Simulation summary

Q: What does r²SCAN give for a neutral gallium vacancy (V$_{\mathrm{Ga}}$) in CaGaN (space group No. 129) (Ga-rich)?
A: The unrelaxed defect formation energy is 3.15 eV.

Task: estimate the r²SCAN result for the (10$\bar{1}$) surface plane of WNi$_4$P$_{16}$ (space group No. 15) (terminated by P over Ni and 3 P).
Answer: surface energy 0.81 J/m^2

Q: What does r2SCAN+rVV10 give for a random alloy of Bi$_{0.5}$Sb$_{1.5}$Se$_3$ (space group No. 62)?
A: The average antimony–selenium nearest-neighbour (NN) separation is 2.78 Å and the average bismuth–selenium nearest-neighbour (NN) separation is 2.88 Å.

Task: estimate the r2SCAN+rVV10 result for the (10-113) surface of Bi10Te3 (space group R-3m) (ending in Bi10Te3 over Bi10Te3).
Answer: scalar surface stress ½ Tr f (positive if tensile) -0.1 N/m

Q: What does r²SCAN give for the (11$\bar{2}$0) surface plane of Ca$_2$Ni$_{12}$P$_7$ (space group No. 174) (terminated by Ca (out of Ca$_2$P) over NiP and P)?
A: The vacuum work function is 3.38 eV.

Task: estimate the r²SCAN result for the (001) surface plane of V$_7$O$_{13}$ (space group No. 2) (terminated by O over V$_2$O, O and O).
Answer: vacuum work function 4.64 eV

Q: What does r²SCAN give for the (10$\bar{1}$1) surface plane of Ca$_2$PtZn$_6$ (space group No. 164) (terminated by Ca over Zn)?
A: The Δz of surface Ca (positive away from the slab center) is -0.09 Å.

Task: estimate the r2SCAN+rVV10 with HSE06 band edges result for a cadmium vacancy (V$_{\mathrm{Cd}}$) in ordered CdSe$_{0.25}$S$_{0.75}$ (space group No. 31) (site 2a at 0 0.16 0) (remark: further charges may be stable).
Answer: zero-phonon line (ZPL) for electron capture at q = -1 0.96 eV, relaxation energy E$_{rel}$ (electron capture, initial charge -1) 0.48 eV, mean energy of the phonons coupled to electron capture by a center of charge -1 16 meV, S (Huang–Rhys, lower bound) for e⁻ capture at q = -1 29.8, classical activation energy for non-radiative electron capture by a centre of charge -1 0.12 eV and PL peak position for radiative electron capture by the -1 charge state 0.49 eV

Task: estimate the r2SCAN+U result for the (101) surface plane of rutile-type nickelous fluoride (terminated by F over Ni).
Answer: surface energy 0.89 J/m^2

Q: What does r2SCAN+rVV10 give for CuSeO3 (space group C2/m)?
A: The shortest Se–O distance is 1.69 Å and the shortest Cu–O distance is 1.91 Å.

Q: What does r2SCAN+rVV10 give for the (010) surface plane of MgSnAsP (space group No. 9) (terminated by SnAsP over Mg)?
A: The offset of the empty surface band minimum below the bulk CBM is 0.21 eV and the scalar surface stress ½ Tr f (positive if tensile) is 0.5 N/m.

Q: What does r²SCAN give for the (111) surface plane of rock-salt zirconium(IV) carbide (space group No. 225) (terminated by a half layer of Zr over C)?
A: The scalar surface stress ½ Tr f (positive if tensile) is -1.0 N/m.